Simulation summary

| Compound | Symmetry | System | Functional | Remark | Result |
|---|---|---|---|---|---|
| amorphous InGaZnO4 surface with 6.9 OH groups per nm² | - | band of the Ga-O stretch of OH bonded to Ga (the higher in wavenumber of 2 such; one mode per cell) at the reacting site after the step O-ZrCl3* + H2O → O-ZrCl2(OH)* + HCl (earlier: ZrCl4 binds at O-H and loses Cl as HCl), computational cell 1.2 nm² in area | DFT-PBEsol | one small patch, and a learned potential made the glass; other bonds also changed, which the equation doesn't show; the product may have lower forms | average length of the stretching bonds 1.783 Å |
| monoclinic (P21/c) HfO2 with Ti on 12.5% of the cation sites | - | clamped to the polar phase's (111) plane at 0% biaxial strain, in its own lowest orientation, one quasi-random Hf28Ti4O64 cell | DFT (LDA) | not checked against measurements; the monoclinic phase is strongly distorted | film energy relative to the polar orthorhombic phase (Pca2_1) film 38.1 meV per formula unit |
| 4H-SiC | P63mc | Pd on C's site, 4H polytype, hexagonal (h) C site, neutral, 1e20 defects/cm³ | r2SCAN + T-matrix and Boltzmann transport | this method missed its lab check | phonon thermal conductivity normal to the c-axis at room temperature 142 W m⁻¹ K⁻¹; lattice thermal conductivity along the c axis at room temperature 128 W m⁻¹ K⁻¹ |
| β-Ga2O3 | C2/m | Be atom occupying a Ga lattice site, charge 0, spin 1/2, on the Ga site with 4 O at a mean 1.84 Å, about Cs symmetry, nucleus: Ga with 4 O at 1.82 to 1.86 Å, 3.24 Å from the atom with the most spin | DFT-HSE06 | - | CQ(⁶⁹Ga) -16.1 MHz; electric field gradient asymmetry parameter 0.61; spin-up minus spin-down electron count in the atom's Voronoi cell -0.001 electrons |
| α-AlF3 (01-12) surface with one additional AlF3 unit on it | - | reaction Al(acnac)2* + F* + Hacnac(g) → Al(acnac)3* + HF(g) (acnac = 4-iminopent-2-en-2-olate) at the added Al atom (originally bonded to 5 F), periodic surface cell, 1.92 nm² in area | RPBE//r2SCAN+rVV10 | not checked against measurements; a state may be metastable; crowded by its periodic images | reaction energy of ligand uptake 1.48 eV |
| a-InGaZnO (In:Ga:Zn = 3:1:1) | - | O atom (bonded to 4 In at 2.12 to 2.36 Å), melt-quench model no. 5, without defects | DFT-r2SCAN | such values missed their lab check; a learned potential made the glass | C_Q(¹⁷O) 3.30 MHz; quadrupolar asymmetry parameter ηQ 0.58 |
| SiO2(101) (α-cristobalite, 4.9 single silanols/nm²) | - | reaction O-Ta(OEt)4* + H2O → O-Ta(OH)(OEt)3* + EtOH (co-reactant's ligand exchange; following O-H* + Ta(OEt)5 → O-Ta(OEt)4* + EtOH; the grafted Ta is bonded to one O and one OH of the surface), simulation box cross-sectional area: 1.63 nm2 | transition-state theory on RPBE//r2SCAN+rVV10 | r2SCAN+rVV10 missed its lab check on barriers; the products lie above the transition state | log10 of the reaction rate per free site (s⁻¹) from the gas phase at 1 Torr and 400 °C 2.6; log10 of the first-order rate constant in s⁻¹ for barrier crossing from the adsorbed state at 100 °C 10.9; log10 of the first-order rate constant in s⁻¹ for barrier crossing from the adsorbed state at 200 °C 11.2; log10 of the first-order rate constant in s⁻¹ for barrier crossing from the adsorbed state at 300 °C 11.4; log10 of the first-order rate constant in s⁻¹ for barrier crossing from the adsorbed state at 400 °C 11.5 |
| sinoite (Si2N2O) | - | Co atom occupying a Si lattice site, charge +1, spin 3, about C1 symmetry, nucleus: N with 2 Si at 1.72 to 1.73 Å and 1 Co at 1.80 Å, 1.8 Å from the atom with the most spin | PBEsol on HSE06 geometries | not a gapped ground state in this method | a_iso(¹⁴N) 4.60 MHz; dipolar hyperfine coupling T of ¹⁴N (A∥ = A_iso + 2T) 1.38 MHz; ¹⁴N nuclear quadrupole coupling constant -0.47 MHz; spin-up minus spin-down electron count in the atom's Voronoi cell 0.448 electrons |